According to r²SCAN+rVV10, a Si atom (bonded to 2 H and 2 N, and to N of the surface) of intact adsorbed SiH2(NEt2)2 on bare cubic TaN(100), distorted (coverage 0.65 per nm²) (remark: the thin slab distorts; the surface is metastable, as it has a lower form) has a shortest bond length Si-H of 1.61 Å, a longest bond length Si-H of 1.62 Å, a shortest bond length Si-N of 1.84 Å, a longest bond length Si-N of 1.85 Å, a bond length Si-N (to the surface) of 1.74 Å and a height above the adsorbate-free surface's top heavy atom of 1.2 Å.
According to r²SCAN+rVV10, a Si atom (in H6NSi3; bonded to 2 H and N, and to 3 Pd of the surface; one of 3 alike) of reacted trisilylamine (split into H6NSi3 (on Pd) and 3 × H (on Pd)) on clean (111) surface of palladium (at a coverage of 0.95/nm²) (remark: other products may be lower) has a shortest bond length Si-H of 1.49 Å, a longest bond length Si-H of 1.66 Å, a bond length Si-N of 1.80 Å, a shortest bond length Si-Pd (to the surface) of 2.30 Å, a longest bond length Si-Pd (to the surface) of 2.66 Å and a height above the adsorbate-free surface's top heavy atom of 1.9 Å.
According to r²SCAN+rVV10, a Si atom (bonded to 2 H and 2 Cl, and to O of the surface) of intact adsorbed SiH2Cl2 on (OH + H)/AlN(10-10) (one Al-OH bond per top Al, one N-H bond per top N) (at a coverage of 1.08/nm²) (remark: the surface is metastable, as it has a lower form) has a shortest bond length Si-H of 1.46 Å, a longest bond length Si-H of 1.47 Å, a shortest bond length Si-Cl of 2.26 Å, a longest bond length Si-Cl of 2.31 Å, a bond length Si-O (to the surface) of 1.71 Å and a height above the adsorbate-free surface's top heavy atom of 1.6 Å.
According to r²SCAN+rVV10, a Si atom (in SiH3; bonded to 3 H, and to S of the surface) of the adsorbed product of the step S-H* + SiH3(NiPr2) → S-SiH3* + HNiPr2 on dimerized Ge(100) (2×1) fully covered by SH/H pairs, one per dimer, with the SH groups in line along one side of the row (at a coverage of 0.78/nm²) (remark: the product may have lower forms) has a shortest bond length Si-H of 1.48 Å, a longest bond length Si-H of 1.49 Å, a bond length Si-S (to the surface) of 2.13 Å and a height above the adsorbate-free surface's top heavy atom of -0.2 Å.